Computed values

Crystal, Case, Method, Remark, Result
BHF_ads on molybdenum (321), -, RPBE//rev-vdW-DF2, the same calculation in rev-vdW-DF2 missed its lab check, "energy of formation from BH3(g), HF(g) and H2(g) -2.57 eV"
"bare NiSi (010) substrate (Pnma axes, b < a, c)", "O atom (bonded to C, and to Si of the surface) of intact adsorbed acetic acid, adsorbed at a surface density of 0.89 × 10¹⁴ per cm²", r2SCAN+rVV10, "the thin slab distorts; the surface is metastable, as it has a lower form; at best metastable, as a reacted form is lower", oxygen–carbon bond length 1.40 Å; d(O–Si_surf) 1.68 Å; height above the topmost non-hydrogen atom of the adsorbate-free surface 1.5 Å